Formula	Symmetry	Case	Method	Remark	Result
tetragonal VBaLiO4	I-4	-	r2SCAN meta-GGA	-	high-frequency dielectric constant ε_∞ 3.21; wavenumber of the lowest optical phonon at the Γ point 118 cm-1; highest zone-centre vibrational frequency including the LO shift 908 cm-1; mean infrared-active phonon frequency 156 cm-1
orthorhombic CaNH	Pnma	-	evGW0 from PBE	-	evGW0 direct band gap 4.44 eV
cubic AuCaAs	F-43m	temperature: 300, doping: 20	scattering in proportion to the density of states in r²SCAN with spin-orbit coupling	-	Seebeck coefficient at 300 K and an electron concentration of 10²⁰ cm⁻³ with a scattering rate proportional to the density of states -57 uV/K; thermoelectric power for 10²⁰ holes/cm³ at 300 K in the DOS scattering model 23 uV/K
cubic ZrUK2O6	Fm-3m	-	DFT (PBEsol)	-	ΔH_f -2.9 eV atom⁻¹
CaLaInBr6	P-6	-	r2SCAN meta-GGA	without LO-TO splitting	maximum zone-center phonon frequency (no LO-TO splitting) 158 cm-1
hexagonal AlTc3Sc2	P6_3/mmc	-	r2SCAN meta-GGA	-	calculated density 6.76 g/cm3; cohesion energy 5.52 eV atom⁻¹; D(E_F) 0.63 per eV per atom
hexagonal WScC2	P6_3/mmc	-	r2SCAN meta-GGA	-	cell volume per atom 11 Å^3/atom
hexagonal HgAs2	P6_3/mmc	-	HSE06+D3	-	theoretical energy gap 0.0 eV
tetragonal ZnLiRbS2	I-4m2	-	r2SCAN meta-GGA	-	magnetic moment 0.0 Bohr magnetons per atom
tetragonal Pt4Th3Sb4	I-42m	-	r²SCAN+rVV10	-	ΔH_f -1.0 eV atom⁻¹
La3Sn	Pm-3m	-	r²SCAN+rVV10	-	electric field gradient V_zz at the La site 14.55 10²¹ V/m²; frequency of the ¹³⁹La ±5/2 ↔ ±7/2 NQR transition 15.53 MHz
cubic Zn2PdMg	F-43m	-	r2SCAN meta-GGA	-	ΔH_f -0.4 eV atom⁻¹